DFT results

r2SCAN+rVV10 run on pristine Pd(111) surface, reaction MoO2Cl2 → MoO2Cl* + Cl* (dissociative adsorption), 1.05 nm² supercell (remark: r2SCAN+rVV10's magnetism here may be an artefact) finished: ZPE(TS) − ZPE(adsorbed state) = 0.00 eV, ΔZPE of the transition state relative to the separated reactants = -0.01 eV, ZPE contribution to the adsorption energy of the precursor state before reaction = -0.01 eV, ΔE_ZPE of the product state, referenced to the separated reactants = -0.01 eV
rev-vdW-DF2//r2SCAN+rVV10 run on pristine W(110), reaction HfCl4 → HfCl3* + Cl* at a full inhibitor layer of butanoic acid (bound by nPrCOOH → C4H7O* + O* + ½ H2; 4.0 per nm²), less one molecule per cell,, surface cell area 1.48 nm² (remark: not checked against measurements; from a constrained structure, not a true saddle; the inhibitors move aside, over an unknown barrier) finished: transition-state energy relative to the separated reactants = -2.04 eV, ΔETS = ETS(with inhibitor) − ETS(without inhibitor), best site on each surface = 0.58 eV
r2SCAN+rVV10 on rescaled rev-vdW-DF2 geometries run on Br_Si defect 3.1 Å beneath the Ni-terminated (100) surface of δ-Ni₂Si, b < a < c setting (remark: the same calculation in rev-vdW-DF2 missed its lab check on pure metals; the clean slab may be magnetic) finished: ΔE for host + HBr(g) → host with Br replacing one Si + ½ H₂(g) + Si(s) = 4.56 eV
r²SCAN run on a-Al₂O₃/a-InGaZnO₄ interface with a nearby oxygen vacancy, at a depth of 3.1 Å in amorphous Al₂O₃ from interface 2, 3-fold coordinated by Al, EF = E_VBM of a-InGaZnO₄, relative to molecular O₂ (remark: one site in one model; not converged with the cell's size; a lower structure may be missing; not checked against measurements) finished: E_f (q = +2) = -0.05 eV
HSE06 ΔSCF on r2SCAN geometries run on amorphous indium gallium zinc oxide with an atomic ratio of In:Ga:Zn = 1:1:2, metal atom (of those within 4 Å) whose 1s level changes most at an O vacancy (charge +2) (remark: not checked against measurements; a learned potential made the glass; most sites include a lasting rearrangement of the glass) finished: 1-standard-deviation spread of the In 3d XPS chemical shift over the 6 sites at which that atom is indium = 0.39 eV
HSE06-D3(BJ)//r2SCAN+rVV10 run on clean GaN(11-20), reaction Be (adatom) + Ga (top layer) → Be (top layer) + Ga (adatom) (incorporation of an adatom), 1.14 nm² cell (remark: not checked against measurements) finished: incorporation energy (negative if favourable) = -1.87 eV
rev-vdW-DF2 on r2SCAN+rVV10 geometries run on non-crystalline Si₃N₄, one H2 molecule, at the minimum-energy site of one simulation cell, centre 2.39 Å from the closest atom of the guest-free glass, closest contact H···N = 2.24 Å (remark: not checked against measurements; a learned potential made the glass; for the intact gas, which may also react with the glass) finished: E(host + dissolved gas) − E(host) − E(free gas) = 0.38 eV
r2SCAN-D4//ωB97X-D3(BJ) run on formation of the ReF⁺/O⁻ ion pair in electron collisions with free ReOF molecules (remark: not checked against measurements) finished: thermochemical threshold Eth(0 K) = 13.63 eV
rev-vdW-DF2 run on TiCl₄* + AlH₃* → AlH₃Cl* + TiCl₃* on Al₃Ti(110) (Al termination) (remark: this method puts whole depositions too far uphill) finished: ΔEr (each adsorbed species calculated separately) = 0.26 eV
HSE06 on r2SCAN geometries run on amorphous indium gallium zinc oxide with an atomic ratio of In:Ga:Zn = 1:3:2, O atom (bonded to 3 Ga; 2.98 Å from the defect) at an O vacancy holding one H (charge +1; as H on metal; the missing O was bonded to 2 Ga and 1 Zn; nearest metals Ga at 1.9 Å, Zn at 1.9 Å, Ga at 2.4 Å, Ga at 3.7 Å and Zn at 3.9 Å) (remark: such values missed their lab check; a learned potential made the glass) finished: ¹⁷O QCC (C_Q) = 6.30 MHz
rev-vdW-DF2//r2SCAN+rVV10 run on H-covered Si(001)-2×1, reaction H* + H* → H2(g) (recombinative desorption) at the two atoms of one dimer (Ge-H and Ge-H), 2.36 nm² cell (remark: r2SCAN+rVV10 missed its lab check on barriers) finished: activation barrier = 2.04 eV, activation energy of the reverse reaction starting from the adsorbed products = 0.93 eV
HSE06+rVV10 on r2SCAN+rVV10 geometries run on isolated Mo atom on free-standing monolayer 1H-MoS₂ stretched biaxially by 2%, with two closest-spaced S vacancies on opposite faces (remark: not checked against measurements; leaving the opening costs more) finished: energy barrier for passing through the monolayer from the landing site = 1.80 eV
ωB97M(2) with measured sublimation enthalpies run on reaction Co(Me-amd)2(g) → Co(s) + 2 CH3NC(CH3)NCH2(g) + H2(g), Me-amd: N,N'-dimethylacetamidinate (remark: the same calculation in ωB97M-V missed its lab check) finished: reaction enthalpy at 298 K = 1.72 eV
r2SCAN with HSE06 band edges run on 4H-SiC, Ba_Si, 2a site, CN = 4 (C), d_avg = 1.88 Å finished: highest stable charge q = 2 e, lowest stable charge state = -2 e
GGA-PBEsol run on monoclinic ZrO2 (P21/c), In migration by the interstitial mechanism, path: the lowest for long-range travel within one plane, charge +3 (remark: a rival form or path lies close; not checked against measurements) finished: migration volume ΔVm = ∂Em/∂P = 10.9 Å³, dE_m/dε for in-plane biaxial strain, (001) plane (ε > 0 in tension) = -57 meV/%, change in migration barrier per unit tensile strain, uniaxial stress along [100] = -53 meV/%
r2SCAN+rVV10 run on a shorted capacitor of wurtzite AlN (0001) between Cu(110) electrodes, 8 cation planes thick, fcc Cu strained to fit the film, abrupt single-domain model (remark: not checked against measurements) finished: out-of-plane zero-field polarization of the structure at the film center, relative to the layered hexagonal phase = 131.9 μC cm⁻², electric displacement D at the film center = 129.1 μC cm⁻², through-thickness strain in the middle of the film relative to bulk strained to the same in-plane lattice = -0.2 %, mean bulk cation–anion polar displacement along the out-of-plane direction = 0.59 Å
HSE06 + a hydrogenic model with r2SCAN's band mass run on zincblende AlAs, Sn_Al (remark: this method missed its lab check) finished: (+/0) charge transition level above the VBM = 2.05 eV, (+/0) charge transition level below the CBM = 0.04 eV
HSE run on missing oxygen atom in a low-density amorphous InGaZnO₄ network of 4.75 g/cm³, average over 3 sites with 2 In + 1 Zn around the O site, EF at the CBM, relative to ½O₂ (remark: a learned potential made the glass; not checked against measurements) finished: E_f (q = 0) = 2.33 eV
HSE run on polar orthorhombic (Pca21) Hf0.5Zr0.5O2 with Y on 6.25% of the cation sites, Ce on 3.12% of the cation sites and compensating vacancies on 1.56% of the O sites, stress-free, one quasi-random Zr15Hf14Y2CeO63 cell, single domain, axis 1 the long one and 3 along the polarization as counted from fluorite (remark: not checked against measurements) finished: C11 = 344 GPa, C22 = 393 GPa, C33 = 392 GPa, C23 = 129 GPa, C13 = 106 GPa, C12 = 135 GPa
scalar-relativistic r2SCAN run on hydrogen–argon neutral-atom pair in isolation, most stable electronic state found within the spin-unrestricted approach finished: Nα − Nβ at R = 0.6 Å = 1, Nα − Nβ at R = 0.7 Å = 1, Nα − Nβ at R = 0.8 Å = 1, Nα − Nβ at R = 0.9 Å = 1, Nα − Nβ at R = 1 Å = 1, Nα − Nβ at R = 1.1 Å = 1
r2SCAN+rVV10 run on clean Si(111)-2×2 with adatoms, band of the scissor of BH2 bonded to Si (one mode per cell) at the reacting site after the step BH3(g) → BH2* + H* (at an adatom and the nearest rest atom (bare Si and bare Si)), 1.5 nm² surface cell (remark: not checked against measurements; this method's intensities are noisy on Si and Ge, and weak ones by twofold or more; the product may have lower forms) finished: per-cell infrared absorption intensity for light polarized normal to the surface = 6.0 km/mol
HSE06 (partly with r2SCAN force constants) + T-matrix and Boltzmann transport run on wurtzite GaN (P63mc), vacancy on N's site, charge +3, no free-carrier scattering, 1e20 defects/cm³, averaged over directions (remark: the same calculation in r2SCAN missed its lab check on dopants that give free carriers; the defect's scattering is probably a little low; a lower structure may have been missed; this charge state may not be the stable one) finished: phonon thermal conductivity at 200 K = 136 W/(m K), phonon thermal conductivity at 400 K = 77.0 W/(m K), phonon thermal conductivity at 600 K = 56.6 W/(m K)
CCSD(T)//ωB97X-D3(BJ) run on gas-phase reaction SiCl3(CH2CH2CH3) + Si(O)(OSiH3)3 → SiCl3(CHCH2CH3) + Si(OH)(OSiH3)3, second reactant: a molecular model of a non-bridging oxygen, which is an Si-O radical; surface modeled: silica (remark: not checked against measurements) finished: reaction enthalpy ΔHr (298 K) = -104.8 kJ mol⁻¹
harmonic transition-state theory on rev-vdW-DF2 run on reaction Al(CH3)* → Al* + CH3* on Al/Sc-terminated Al3Sc(111) precovered with 13.8 Al per nm², supercell area of 1.16 nm² (remark: this method missed its lab check on clean surfaces' barriers) finished: log10(kf/s⁻¹) at 200 °C = 2.9, log10(kf/s⁻¹) at 300 °C = 4.5, log10(kf/s⁻¹) at 400 °C = 5.6, log10 of the site-normalized backward rate constant in s⁻¹ at unit coverages, 300 °C = 8.3